* amorphous In-Ga-Zn oxide (In:Ga:Zn = 2:3:1), O atom (bonded to 1 In and 2 Ga; 2.95 Å from the defect) at an O vacancy holding one H (charge -1; as H on metal; the missing O was bonded to 1 In, 2 Ga and 1 Zn; nearest metals Zn at 1.5 Å, Ga at 1.8 Å, Ga at 2.1 Å, Zn at 2.6 Å and In at 3.6 Å): HSE06 on r²SCAN geometries (remark: such values missed their lab check; a learned potential made the glass; metals trap two of the electrons, and in HSE06 such forms are almost never as stable as charge +1) NQCC C_Q for ¹⁷O 3.35 MHz
* noncentrosymmetric orthorhombic Pca2₁ polymorph of ZrO$_2$, (111)-oriented film, ε = -2% (biaxial), monodomain, x1 along the long cell axis, x3 along P referenced to fluorite: PBEsol (remark: not checked against measurements) effective piezoelectric coefficient d$_{33}$,f of a clamped film along the film normal -3.43 pm/V
* NH$_2$NH(a) → NHNH(a) + H(a) on the Ru(0001) surface with a preadsorbed oxygen density of 11.8 atoms/nm², periodic surface cell of 1.02 square nanometres: harmonic transition-state theory on r²SCAN+rVV10//rev-vdW-DF2 (remark: the same calculation in rev-vdW-DF2 missed its lab check on clean surfaces' barriers) log10 k$_f$(200 °C) in s⁻¹ -3.9, log10 k$_f$(300 °C) in s⁻¹ -1.0, log10 k$_f$(400 °C) in s⁻¹ 1.2, log10 of the site-normalized backward rate constant in s⁻¹ at unit coverages, 300 °C 6.4
* Cl transfer from adsorbed MoOCl$_2$ to the Mo/Si-terminated tetragonal MoSi$_2$(110) surface to give MoOCl* and Cl*: optB88-vdW//rev-vdW-DF2 (remark: this method puts whole depositions too far uphill) reaction energy for separately adsorbed reactants and products 0.05 eV
* N dangling bond (backed by three Ga) with O in place of the N near the interface of SiO2 on the polar faces of GaN, in the GaN, 1.1 Å away from interface 2 with SiO$_2$, nitrogen face (000$\bar{1}$): HSE06 (remark: one site in one model; shallow levels aren't counted) stable charge state q for E$_F$ anywhere in the GaN band gap 0.00 e
* Al(C$_2$H$_5$)$_3$Cl* → Al(C$_2$H$_5$)$_2$Cl* + C$_2$H$_5$* on Al/Ni-terminated NiAl(110): optB88-vdW//rev-vdW-DF2 (remark: this method puts whole depositions too far uphill) reaction energy for separately adsorbed reactants and products -0.40 eV
* fluorite AuAl2(110) under a thin melt-quenched TiN layer, layer coverage 44 nm⁻², mean over 2 configurations, surface supercell area 153 Å²: PBEsol + Boltzmann transport (remark: the same calculation in r2SCAN missed its lab check on pure metals; a learned potential made the layer; the bare face reconstructs in this cell; so thin a layer can crystallize, which makes the result depend on the cell) degree of diffuse electron scattering, 1 - p (0 when purely specular) 0.926, direction-averaged (ρ − ρ$_{bulk}$)·d per surface of a thick film 16.27 μΩ cm nm, Δρ·d per surface, thick-film limit, I ∥ [1$\bar{1}$0] 16.18 μΩ cm nm, Δρ·d per surface, thick-film limit, I ∥ [001] 16.35 μΩ cm nm
* RhCl3* → RhCl2* + Cl* on Rh(111): harmonic transition-state theory on optB88-vdW//rev-vdW-DF2 (remark: the same calculation in rev-vdW-DF2 missed its lab check on barriers; it probably has a faster way to split; the saddle is mainly another motion than the bond's breaking) log10 k$_f$(200 °C) in s⁻¹ 7.6, log10 k$_f$(300 °C) in s⁻¹ 8.2, log10 k$_f$(400 °C) in s⁻¹ 8.7, log10 of the site-normalized backward rate constant in s⁻¹ at unit coverages, 300 °C 6.7, common logarithm of the reaction probability per molecule striking the surface from the gas at 300 °C 0.0
* amorphous In-Ga-Zn oxide (In:Ga:Zn = 2:2:1), Ga atom (bonded to 4 O; 3.96 Å from the defect) at interstitial H (charge +1; as a hydroxyl; nearest metals Ga at 2.3 Å, Ga at 2.3 Å, Zn at 2.4 Å, Zn at 2.5 Å and In at 2.6 Å): HSE06 on r²SCAN geometries (remark: such values missed their lab check; a learned potential made the glass; includes a lasting rearrangement of the glass) quadrupole interaction constant C_Q of the ⁷¹Ga nucleus -15.6 MHz
* a-InGaZnO$_4$ at a low density of 5.24 g/cm³, O atom (bonded to 2 In and 2 Zn at 1.92 to 2.23 Å), quenched, defect-free, sample ID 5: r2SCAN (remark: such values missed their lab check; a learned potential made the glass) NQCC C_Q for ¹⁷O 1.65 MHz, electric-field-gradient (EFG) asymmetry η 0.76
* bulk diffusion of Pd in fcc Au: r2SCAN (remark: this method missed its lab check) ΔE$_{sub}$ of Pd relative to the most stable Pd state there 0.00 eV, E(Pd_Au + V_Au pair) − E(most stable Pd state there) 0.44 eV
* elemental silicon, Bi$_\text{Si}$-Va$_\text{Si}$ complex, overall spin moment 2 μB when the defect charge is +1, 1 μB when it is 0: DD-r²SCAN + one-dimensional multiphonon theory with HSE06 coupling (remark: the spin is unsure; may be a broken-symmetry spin state; such values missed their lab check badly, and real capture can be far faster) direct multiphonon hole capture cross-section at 300 K, charge state 0 1.2e-15 cm²
* aluminium nitride, H$_\text{i}$-H$_\text{i}$ complex, charge -1, spin 1/2, about C3v symmetry, nucleus: Al with 4 N at 1.84 to 1.91 Å, 3.97 Å from the atom with the most spin, mean of 3 alike: DD-PBE0 on HSE06 geometries (remark: this charge is never the stable one; the isotropic part lacks core polarization) ²⁷Al isotropic hyperfine coupling constant 41.3 MHz, axial part b of the aluminum-27 hyperfine interaction (A∥ = A$_{iso}$ + 2b) 3.89 MHz
* HCl-mediated Ti–O bond scission in the TiO$_2$ model cluster Ti(OH)$_2$F-OTi(OH)$_3$ in water, explicit solvation by 3 extra waters, 1 molar etchant in preassociated form, bond from metal to entering group formed first: ωB97M-V/SMD//B3LYP-D4 (remark: this method missed its lab check; the change with temperature is unreliable; the metal has fewer neighbors than in many solids, so may react far more easily than its film; the metal may hold too few waters; ωB97M-V's barriers on metals are below measured ones; forms with a further bridge, which can be much lower, were left out) Gibbs energy of activation at 80 °C taken as the largest increase from the reactants or any preceding minimum 32.4 kJ/mol, base-10 logarithm of the per-bond Eyring rate in s⁻¹ at 80 °C and a pre-associated etchant concentration of 1 mol L⁻¹ 8.1
* antipolar orthorhombic (Pbca) Hf0.5Zr0.5O2 with Bi on 18.8% of the cation sites and compensating vacancies on 4.69% of the O sites, stress-free, one quasi-random Hf13Zr13Bi6O61 cell: HSE06 on r²SCAN+rVV10 geometries (remark: not checked against measurements) HOMO offset relative to the polar orthorhombic Pca2_1 phase, with levels aligned at the anions 0.29 eV, conduction-band offset relative to the polar Pca21 phase (anion-aligned) -0.30 eV
* a shorted capacitor of tetragonal (P4mm) PbTiO3 (001) between Pt(001) electrodes, 17 cation planes thick, ending in PbO, fcc Pt strained to fit the film, abrupt single-domain model, with La in place of all the outermost cations at its top interface, polarized away from the top interface, planes counted from the interface that the polarization points away from: r²SCAN+rVV10 (remark: not checked against measurements) Fermi-level density of states of cation layer 1 0.032 per eV per cation, Fermi-level density of states of cation layer 2 0.014 per eV per cation, Fermi-level density of states of cation layer 3 0.0019 per eV per cation, Fermi-level density of states of cation layer 4 0.00098 per eV per cation, Fermi-level density of states of cation layer 5 6e-05 per eV per cation, Fermi-level density of states of cation layer 6 4.4e-05 per eV per cation
* (La, Mo) co-doped anatase TiO$_2$ (2 La_Ti + 1 Mo_Ti in 8 f.u.), lowest-energy configuration found, zero stress, space group P1: r²SCAN+rVV10 (remark: not checked against measurements; the anatase cell is probably only metastable; the anatase cell is partly reconstructed) average Ti bond length 1.925 Å, effective coordination number of Ti 5.3, average La bond length 2.426 Å, effective coordination number of La 6.5, average Mo bond length 1.838 Å, effective coordination number of Mo 4.9
* 4-formula-unit SrTiO$_3$ perovskite supercell with 1 La substituted for Sr and 1 Al for Ti, lowest-energy config. found, fully strained (001) epi film on SrMoO$_3$, SG P1: r²SCAN+rVV10 (remark: not checked against measurements; for one orientation of the dopants) effective coordination number of La 10.6, maximum La displacement from the ideal position 0.13 Å, average Ti bond length 1.954 Å, min. Ti bond length 1.887 Å, effective coordination number of Ti 5.8, maximum Ti displacement from the ideal position 0.11 Å
* SiO$_2$ film on Si$_3$N$_4$, N atom (bonded to 3 Si at 1.71 to 1.79 Å; 3.1 Å from the defect's centre; 3.9 Å into the amorphous Si3N4 from the interface) at an N vacancy (charge +1; 5.8 Å into the amorphous Si3N4 from the interface) in a stack: PBEsol ΔSCF on HSE06 geometries (remark: atoms' shifts narrowly missed their lab check; one small model of the interface; atoms move off their sites; not converged with the cell's size) N 1s chemical shift relative to the same atom in the absence of the defect -0.05 eV, initial-state N 1s binding energy shift relative to the same atom in the defect-free structure -0.04 eV
* H$_3$PO$_4$-mediated aqueous Si–N bond hydrolysis in the Si(OSiH$_3$)(NH$_2$)$_2$-NHSiH$_3$ cluster model of SiO_xN_y, 3 additional explicit water molecules, 1 M etchant, associative mechanism: LC-ωPBE-D3(BJ)/SMD//B3LYP-D4 (remark: this method missed its lab check) ΔG$_{IM4}$ relative to the sum of the isolated reactants (adduct, T = 25 °C) -55.7 kJ/mol, G$_{rel}$ of the 5th TS (Si-O bond scission, T = 25 °C, referenced to separated reactants) -25.8 kJ/mol, Gibbs free energy of the fifth intermediate (adduct) relative to the separated reactants at 25 °C -51.8 kJ/mol, Gibbs energy of the sixth transition state relative to the separated reactants (2 H transfers, 25 °C) -13.8 kJ/mol, ΔG(isolated reactants → adduct IM6) at 25 °C -19.2 kJ/mol, Gibbs energy of the seventh transition state relative to the separated reactants (H transfer, 25 °C) -17.7 kJ/mol
* gallium mononitride [P6$_3$mc], recoil event initiated on the gallium sublattice, wurtzite, PKA bonded to 4 N, 192-atom supercell at 0 K, launched away from a bonded neighbor about 3° off that bond axis, 67° from the direction to a bonded neighbor, 72° from the c axis, impact parameter 1.3 Å with the Ga atom 4.3 Å ahead, single trajectory at a PKA energy of 24.8 eV: r²SCAN molecular dynamics time of maximum E$_{pot}$ 95.7 fs, displacement of the primary knock-on atom from its lattice site at maximum potential energy 3.40 Å, minimum Ga–Ga distance reached in the cell 1.92 Å, d$_{min}$(Ga–N) reached in the cell 1.69 Å, minimum N–N distance reached in the cell 2.72 Å
* the gas-phase dissociative ionization e⁻ + HfCl3(OAc) → HfCl2(OAc)⁺ + Cl + 2 e⁻: ωB97M-V//ωB97X-D3(BJ) (remark: not checked against measurements) thermochemical threshold at 0 K 11.53 eV
* gas-phase reaction Zn(OAc)2 → Zn(OAc) + OAc: a collision-limit estimate on r²SCAN-D4//PBE0-D3(BJ) (remark: not checked against measurements) upper-limit estimate of log10(k$_∞$ / s⁻¹) at T = 200 °C -24.0, upper-limit estimate of log10(k$_∞$ / s⁻¹) at T = 300 °C -16.3, upper-limit estimate of log10(k$_∞$ / s⁻¹) at T = 400 °C -10.9
* monoclinic hafnium(IV) oxide [P2$_1$/c], P$_\text{O}$ defect, charge +2, spin 1/2, on the O site with 3 Hf at a mean 2.08 Å, about C1 symmetry, nucleus: O with 3 Hf at 2.03 to 2.14 Å, 2.66 Å from the atom with the most spin: PBEsol on HSE06 geometries (remark: this charge is never the stable one) isotropic hyperfine parameter a for ¹⁷O -9.81 MHz, ¹⁷O anisotropic HFCC A$_{aniso}$ (A∥ = A$_{iso}$ + 2A_aniso) -6.05 MHz, ¹⁷O C$_Q$ -0.66 MHz, spin density integrated over the atom's Voronoi cell 0.040 electrons
* gaseous TeO2Br, name: bromodioxotellurium: B2GP-PLYP-D3(BJ)//ωB97X-D3(BJ) (remark: not checked against measurements) IE_v 10.98 eV, adiabatic ionisation energy to the rearranged cation 9.48 eV, vertical electron affinity 4.15 eV, adiabatic electron affinity 4.50 eV, anion vertical electron detachment energy (VEDE) 4.71 eV
* the gas-phase dissociative electron attachment e⁻ + PtMe3(OH) → PtMe2(OH)⁻ + CH3: PBE0-D3(BJ)//ωB97X-D3(BJ) (remark: not checked against measurements) thermochemical threshold at 0 K -0.07 eV
* hexagonal boron nitride, C$_\text{B}$ defect, at the measured lattice, charge 0, spin 1/2, about C3v symmetry, nucleus: N with 1 C at 1.41 Å and 2 B at 1.45 Å, 1.41 Å from the atom with the most spin, mean of 3 alike: r²SCAN on HSE06 geometries (remark: in a test radical the isotropic part was over 25% off the all-electron value) isotropic part of the nitrogen-14 hyperfine tensor -3.07 MHz, dipolar hyperfine coupling T of ¹⁴N (A∥ = A$_{iso}$ + 2T) 1.54 MHz
* oxygen-deficient Mg-doped rutile TiO$_2$ (1 Ti-site Mg and 1 O vacancy in 8 f.u.), lowest-energy configuration found, (101) film coherently strained to SnO$_2$, space group P1, ideal rutile axes: LDA (remark: not checked against measurements; for one orientation of the dopants) unit cell parameter a 4.693 Å, b-axis lattice constant 4.725 Å, cell length c 2.929 Å, V/Z 32.39 Å^3, maximum absolute deviation of the lattice angles α, β, γ from 90° 3.9 degrees
* 4H-carborundum [P6$_3$mc], B$_\text{i}$ defect, 4H polytype, charge +2, spin 1/2, about C3v symmetry, nucleus: Si with 4 C at 1.87 to 2.02 Å, 3.67 Å from the atom with the most spin, mean of 3 alike: r²SCAN on HSE06 geometries spin density integrated over the atom's Voronoi cell 0.019 electrons
* gas-phase oxidative addition Ru(C2H5)Cp(CO) + NH3 → RuH(C2H5)(NH2)Cp(CO): ωB97X-D3(BJ) activation entropy at 298 K and 1 bar relative to the separated reactants on the singlet surface -149.7 J/(mol K), zero-point energy correction to the activation enthalpy from separated reactants (singlet pathway) 1.5 kJ/mol
* Cu_3/NH-TiN(111) (full NH layer on the next N sites), minimum-energy configuration found, non-reacted with the surface: RPBE (remark: the same calculation in r2SCAN+rVV10 missed its lab check; an idealized termination) E$_b$ = [n E$_{adatom}$/slab − E$_{cluster}$/slab − (n − 1) E$_{slab}$]/n 0.56 eV, detachment energy of one atom to an isolated adatom 0.97 eV, E$_f$/atom, referenced to the bulk metal 1.46 eV, binding energy per atom relative to free atoms (positive = bound) 1.58 eV
* gaseous Rh(SiH3)(CO)2⁺, cation of: dicarbonyl(silyl)rhodium: ωB97M-V//ωB97X-D3(BJ) ground state multiplicity M 2